Computed values

| Formula | Space group | Case | Theory | Result |
|---|---|---|---|---|
| Sc₂TaNbO₈ | P1̄ | - | LAK | mean electron mass 0.75 m_e |
| RuIn₃ | P4₂/mnm | [110] axis strained uniaxially by +0.8% | MACE-MPA-0 (machine-learned potential) | lowest optical phonon at the zone centre (negative if imaginary) 46.64 cm⁻¹ |